Calculated properties

r²SCAN predicts that Pd$_2$LiB (R-3m, No. 166) has a formation energy of -0.24 eV/atom.
HSE06 gives Si$_2$AsPCl$_2$ (Pm, No. 6) a calculated band gap of 2.80 eV.
r²SCAN predicts that Ca3Al2As4 (C2/c) has an electronic permittivity of 8.45, a lowest optical vibration at Γ of 72 cm⁻¹, a highest vibration at Γ, with the longitudinal shift of 368 cm⁻¹ and a mean frequency of the polar vibrations of 107 cm⁻¹.
Boltzmann equation in r2SCAN predicts that SrNa$_2$P$_4$O$_{12}$ (P4/nbm, No. 125) has a share of the lattice thermal conductivity that is tunnelling between modes at 300 K by the Boltzmann equation in r2SCAN of 19 %, a mean lattice thermal conductivity at 300 K by the Boltzmann equation in r2SCAN of 2.06 W/(m K), a ratio of the lattice thermal conductivity in r2SCAN at 300 K in the best direction to that in the worst of 1.1, a lattice thermal conductivity in r2SCAN at 300 K in the worst direction of 1.99 W/(m K) and a mean width of the phonons, as a share of their frequency, in r2SCAN at 300 K of 3.5 %.
r²SCAN gives Au$_2$ThSi$_2$ (I4/mmm, No. 139) a density of 11.82 g/cm³, an energy above competing phases of 2 meV/atom, a cohesive energy of 5.00 eV/atom and a states at Fermi level of 0.29 per eV per atom.
r2SCAN, on the structure from HSE06, of the electrons alone, at long wavelengths gives ZnLiSb (F-43m, No. 216) a refractive index in r2SCAN of 3.867 and a birefringence in r2SCAN of 0.000.
r2SCAN+rVV10 gives Hf$_3$Cl$_{10}$ (P-1, No. 2) a magnetic moment of 0.00 μB/atom.
r²SCAN predicts that Ta4NiBeH (I222) has a density of 14.07 g/cm³, an energy above competing phases of 40 meV/atom, a cohesive energy of 6.30 eV/atom and a states at Fermi level of 0.82 per eV per atom.
r²SCAN gives PaYBa$_2$O$_6$ (Fm-3m, No. 225) (remark: or more) an electron mass in the lightest direction of 50 mₑ and an electron mass in the heaviest direction of 50 mₑ.
r2SCAN+rVV10 predicts that Na$_2$GeAs$_2$ (Ibam, No. 72) has a formation energy of -0.39 eV/atom.
r2SCAN+rVV10 predicts that Ga$_2$Cu$_2$Te$_3$S (Cm, No. 8) has a formation energy of -0.36 eV/atom.
r²SCAN gives Sc$_2$OSe$_2$ (I4/mmm, No. 139) a density of 3.89 g/cm³, an energy above competing phases of 251 meV/atom, a cohesive energy of 5.54 eV/atom and a states at Fermi level of 0.07 per eV per atom.
r2SCAN+rVV10 predicts that IOF$_3$ (P2$_1$2$_1$2$_1$, No. 19) has a volume of 14.8 Å³/atom.
r2SCAN+rVV10 with independent particles and HSE06's gap gives SnAs$_2$S (Pmn2$_1$, No. 31) (gap: HSE06, wavelength: 589, thickness: 500) an electronic permittivity by independent particles of 13.96.
r²SCAN predicts that Pd$_2$YGe$_2$ (I4/mmm, No. 139) has a density of 8.16 g/cm³, an energy above competing phases of -24 meV/atom, a cohesive energy of 4.85 eV/atom and a states at Fermi level of 0.47 per eV per atom.
HSE06 gives Li3Lu(BO3)2 (P-3) a static dielectric constant of 13.7.
r2SCAN+rVV10 gives Na2PtSe2 (Cmc21) a calculated Kane energy of the transition across the least direct gap of 0.09 eV and a calculated height of the onset of absorption above the band gap of 0.60 eV.
r2SCAN+rVV10 gives Cs2RbKCl4 (P4/mmm) a magnetic moment of 0.00 μB/atom.
r2SCAN, of the electrons alone, at long wavelengths predicts that NaAlS$_2$O$_8$ (P-4, No. 81) has a refractive index of 1.458 and a birefringence of 0.004.
linear response in PBEsol predicts that Th$_3$LaC$_3$N (Pm-3m, No. 221) has an electron-phonon coupling λ of 0.57.
optB86b-vdW predicts that PbGe2Br3Cl3 (P3) has a magnetic moment of 0.00 μB/atom.
r²SCAN predicts that SnSbTe (P3m1, No. 156) has a volume of 30.1 Å³/atom.
r2SCAN+rVV10 predicts that CdAgLaP$_2$ (P3m1, No. 156) (gap: HSE06, wavelength: 589, thickness: 500) has a calculated Kane energy of the transition across the least direct gap of 1.80 eV.
G₀W₀@r2SCAN gives Rb3Au3Sb2 (R-3m) a least direct gap by G0W0 from r2SCAN of 2.01 eV and an excess of the least direct gap over the band gap by G0W0 from r2SCAN of 0.19 eV.